Simulation summary

tetragonal AgIn2PSe2 (I-4m2, No. 119), Bi incorporated on the Se sublattice, 1 of 10 replaced; HSE12; calculated widest band gap in the vicinity of the Fermi level 0.815 eV; calculated gap between the highest occupied and lowest unoccupied levels 0.815 eV; total magnetic moment per cell 1 μB; maximum local spin moment 0.326 μB
tetragonal PtNi4Cu4 (I4/mmm, No. 139), (100) surface, 7.6 Å thick layer; HSE06 (remark: doubtful); workfunction 4.2 eV